Simulation summary

- amorphous HfO2 with 6.7 OH per nm², reaction O-H* + Hf(NMe2)4 → O-Hf(NMe2)3* + HNMe2 (Hf(NMe2)4 = tetrakis(dimethylamido)hafnium) at a full inhibitor layer of 1,3-dimethylimidazol-2-ylidene (bound by IMe + H* → C5H9N2*; 0.8 per nm²), 1.19 nm² cell, gas at 10 Pa: transition-state theory on ωB97M-V//r2SCAN+rVV10 (remark: not checked against measurements; one patch of a glass that a learned potential made; with estimated vibrations) log10 of the reverse rate constant in s⁻¹ at 250 °C 2.1, Arrhenius activation energy of the gaseous product's desorption step, 250 °C 1.00 eV, log10 k_des (k_des in s⁻¹) for the gaseous product at 250 °C 9.6, log10 of the probability of reaction per gas-surface collision at 250 °C 0.0
- bare (110) face of molybdenum, reaction Ru(dmpd)2 → C14H21Ru* + H* (by C-H scission; Ru(dmpd)2 = bis(2,4-dimethylpentadienyl)ruthenium), 1.12 nm² supercell, gas pressure 10 Pa: transition-state theory on rev-vdW-DF2//r2SCAN+rVV10 (remark: this method missed its lab check on sticking probabilities) log10 of the reverse rate constant in s⁻¹ at 250 °C -2.4, log10 of the probability of reaction per gas-surface collision at 250 °C 0.0
- amorphous SiO₂ with 4.1×10¹⁴ OH/cm², reaction MoF6 → MoF5* + F* at a full inhibitor layer of trimethoxy(propyl)silane (bound by Si(nPr)(OMe)3 + H* → SiC5H13O2* + CH4O; 2.8 per nm²), less one molecule per cell,, 1.45 nm² supercell, gas pressure 10 Pa: transition-state theory on rev-vdW-DF2//r2SCAN+rVV10 (remark: not checked against measurements; a product has no bond to the surface, and might desorb; an unconfirmed saddle; one patch of a glass that a learned potential made; the slab has a lower form; with estimated vibrations) log10 of the reverse rate constant in s⁻¹ at 400 °C 1.1
- amorphous Al₂O₃ with 7.2×10¹⁴ OH/cm², reaction [C4H9O3P]H* + HfCl4 → [C4H9O3P]HfCl3* + HCl at a full inhibitor layer of butylphosphonic acid (bound by BuPO3H2 + OH* → PC4H10O3* + H2O; 5.4 per nm²), less one molecule per cell,, 1.11 nm² supercell, gas pressure 10 Pa: transition-state theory on ωB97M-V//r2SCAN+rVV10 (remark: not checked against measurements; a chelated product may be lower; one patch of a glass that a learned potential made; the reference layer relaxed to a lower form; the slab has a lower form; with estimated vibrations) log10 of the reverse rate constant in s⁻¹ at 250 °C 10.4
- pristine TiN(100), reaction Ru(EtCp)2 → C14H17Ru* + H* (by C-H scission, on the surface's metal atoms; Ru(EtCp)2 = bis(ethylcyclopentadienyl)ruthenium) at a full inhibitor layer of 1,3-dimethylimidazol-2-ylidene (bound by IMe → C5H7N2* + ½ H2; 3.4 per nm²), less one molecule per cell,, 1.78 nm² supercell, gas pressure 10 Pa: transition-state theory on optB88-vdW//r2SCAN+rVV10 (remark: not checked against measurements; a higher saddle may lie on the way; an unconfirmed saddle; other bonds change too; with estimated vibrations) log10 of the reverse rate constant in s⁻¹ at 250 °C 5.4
- bare (111) face of copper, reaction HfI4 → HfI3* + I* at a full inhibitor layer of butanethiol (bound by BuSH → C4H9S* + ½ H2; 6.1 per nm²), 1.48 nm² supercell, gas pressure 10 Pa: transition-state theory on r2SCAN+rVV10 (remark: not checked against measurements; a higher saddle may lie on the way; a product has no bond to the surface, and might desorb; an inhibitor lifts off the surface, over an unknown barrier; an unconfirmed saddle; includes a rearrangement of the surface; the inhibitors move aside, over an unknown barrier; with estimated vibrations) log10 of the reverse rate constant in s⁻¹ at 250 °C -4.6
- bare (0001) face of ruthenium, reaction HfCl4 → HfCl3* + Cl* at a full inhibitor layer of butylamine (bound by BuNH2 → C4H10N* + ½ H2; 2.5 per nm²), 1.57 nm² supercell, gas pressure 10 Pa: transition-state theory on rev-vdW-DF2//r2SCAN+rVV10 (remark: not checked against measurements; the inhibitors move aside, over an unknown barrier; with estimated vibrations) log10 of the reverse rate constant in s⁻¹ at 250 °C 9.4, log10 of the probability of reaction per gas-surface collision at 250 °C -0.7
- amorphous Ta₂O₅ with 4.7×10¹⁴ OH/cm², reaction [C4H9S]* + MoCl5 → Cl* + [C4H9S]MoCl4 at a full inhibitor layer of butanethiol (bound by BuSH + OH* → C4H9S* + H2O; 3.1 per nm²), 1.27 nm² supercell, gas pressure 10 Pa: transition-state theory on r2SCAN+rVV10 (remark: not checked against measurements; a higher saddle may lie on the way; from a constrained structure, not a true saddle; in the adsorbed product the ligand only bridges to the surface; one patch of a glass that a learned potential made; the products lie above the transition state; the slab has a lower form; with estimated vibrations) log10 of the reverse rate constant in s⁻¹ at 400 °C 12.4
- m-ZrO₂(1̄11) hydroxylated with 4.5 bridging OH nm⁻², reaction Hf(NO3)4 → Hf(NO3)3* + NO3*, 1.33 nm² supercell, gas pressure 10 Pa: transition-state theory on HSE06-D3(BJ)//r2SCAN+rVV10 (remark: r2SCAN+rVV10 missed its lab check on sticking probabilities; a higher saddle may lie on the way) log10 of the reverse rate constant in s⁻¹ at 250 °C 8.7
- OH-covered Cu₂O(100) (5.6 bridging OH per nm²), a model for native Cu oxide, reaction [C2H5O]* + Hf(NMe2)4 → NMe2* + [C2H5O]Hf(NMe2)3 (Hf(NMe2)4 = tetrakis(dimethylamido)hafnium) at a full inhibitor layer of ethanol (bound by EtOH + OH* → C2H5O* + H2O; 5.6 per nm²), 1.43 nm² supercell, gas pressure 10 Pa: transition-state theory on rev-vdW-DF2//r2SCAN+rVV10 (remark: not checked against measurements; a higher saddle may lie on the way; from a constrained structure, not a true saddle; in the adsorbed product the ligand only bridges to the surface; with estimated vibrations) log10 of the reverse rate constant in s⁻¹ at 250 °C 10.2
- bare (110) face of tungsten, reaction MoCl5 → MoCl4* + Cl* at a full inhibitor layer of acetylacetone (enol) (bound by Hacac → C5H7O2* + ½ H2; 2.7 per nm²), less one molecule per cell,, 1.48 nm² supercell, gas pressure 10 Pa: transition-state theory on optB88-vdW//r2SCAN+rVV10 (remark: not checked against measurements; from a constrained structure, not a true saddle; its electronic state is in doubt; other bonds change too; with estimated vibrations) log10 of the reverse rate constant in s⁻¹ at 400 °C 10.7
- bare (111) face of platinum, reaction Ru(tmm)(CO)3 → C7H5O3Ru* + H* (by C-H scission; Ru(tmm)(CO)3 = tricarbonyl(trimethylenemethane)ruthenium), 1.07 nm² supercell, gas pressure 10 Pa: transition-state theory on rev-vdW-DF2//r2SCAN+rVV10 (remark: this method missed its lab check on sticking probabilities; its electronic state is in doubt; with estimated vibrations) log10 of the reverse rate constant in s⁻¹ at 250 °C 6.5, log10 of the probability of reaction per gas-surface collision at 250 °C 0.0
- amorphous Si3N4 with 4.3 NH2 and 4.3 NH per nm², carrying the product of N-H* + Mo(NtBu)2(NMe2)2 → N-Mo(NtBu)2(NMe2)* + HNMe2, reaction Mo(NtBu)2(NMe2)* + H2 → MoH(NtBu)2* + HNMe2, 2.33 nm² cell, gas at 10 Pa: transition-state theory on r2SCAN+rVV10 (remark: not checked against measurements; its edge-sharing tetrahedra may be unusually reactive; one patch of a glass that a learned potential made; the reference surface relaxed to a lower form; the slab has a lower form) log10 of the reverse rate constant in s⁻¹ at 250 °C 4.8, log10 of the probability of reaction per gas-surface collision at 250 °C -15.4
- bare (0001) face of cobalt, reaction Ru(EtCp)(NC4H4) → C11H12NRu* + H* (by C-H scission; Ru(EtCp)(NC4H4) = (ethylcyclopentadienyl)(pyrrolyl)ruthenium), 0.84 nm² supercell, gas pressure 10 Pa: transition-state theory on rev-vdW-DF2//r2SCAN+rVV10 (remark: this method missed its lab check on sticking probabilities; a higher saddle may lie on the way; crowded by its periodic images; with estimated vibrations) log10 of the reverse rate constant in s⁻¹ at 250 °C 8.4, log10 of the probability of reaction per gas-surface collision at 250 °C 0.0
- AlN(0001), with NH2 on three in four of the top Al atoms and NH3 on the rest, reaction N-H* + Ru(EtCp)2 → N-Ru(EtCp)* + EtCpH (Ru(EtCp)2 = bis(ethylcyclopentadienyl)ruthenium), 1.00 nm² cell, gas at 10 Pa: transition-state theory on r2SCAN+rVV10 (remark: this method missed its lab check on sticking probabilities; a lower path may exist; the polar slab has an unscreened field) log10 of the reverse rate constant in s⁻¹ at 250 °C 12.4, log10 of the probability of reaction per gas-surface collision at 250 °C -30.5